formula & functional & remark & reaction barrier referenced to the separately adsorbed reactants [eV] \\
\hline
surface reaction Si$_{3}$H$_{8}$* + I* → SiH$_{3}$SiH$_{2}$SiH$_{2}$* + HI* on the Si-terminated (112) surface of tetragonal MoSi$_{2}$ & optB88-vdW//rev-vdW-DF2 & the same calculation in rev-vdW-DF2 missed its lab check & 1.23 \\